crystal	case	functional	result
gaseous As(SiH3)⁻	doublet, anion of: (silyl)arsenic	ωB97X-D3(BJ)	As-Si distance 2.280 Å
gaseous As(SiH3)2	name: bis(silyl)arsenic	ωB97X-D3(BJ)	As-Si distance (center to ligand) 2.336 Å; Si-As-Si angle 89 degrees
gaseous As(SiMe3)3	-	PBE0-D3(BJ)	As-Si distance (centre to ligand) 2.355 Å; intrinsic atomic orbital charge on the central As -0.40 e; Bader charge on the central As -1.49 e